[PBE0-D3(BJ) on r²SCAN+rVV10 geometries] amorphous Nb2O5, one H2O molecule (remark: not checked against measurements; a learned potential made the glass; for the intact gas, which may also react with the glass; in some cells one of the path's saddles is unconfirmed, so the barrier may be too low, or a lower path may be missing, or what the saddle joins is unconfirmed, or the barrier is only a lower bound for its path, or counted from a lower form of the glass, or the energy may include a settling of the glass): diffusion energy barrier ΔE_diff (top of the easiest pathway through the glass, with the lowest-energy site as zero), median value for 5 cells = 1.49 eV
[PBE0-D3(BJ) on r²SCAN+rVV10 geometries] non-crystalline TiSi2O6, one Kr atom (remark: not checked against measurements; a learned potential made the glass; in some cells counted from a lower form of the glass): diffusion energy barrier ΔE_diff (top of the easiest pathway through the glass, with the lowest-energy site as zero), median value for 5 cells = 2.20 eV
[r²SCAN+rVV10] non-crystalline HfAl2O5, one N2 molecule, at one cell's bottleneck, in a ring of 4 Al, 1 Hf and 5 O atoms, centred 1.92 Å from the nearest atom of the undisturbed glass, closest contact N to Hf 2.29 Å (remark: not checked against measurements; a learned potential made the glass; for the intact gas, which may also react with the glass; counted from a lower form of the glass): diffusion barrier (highest point on the lowest-barrier path through the glass, relative to the lowest-energy site) = 2.46 eV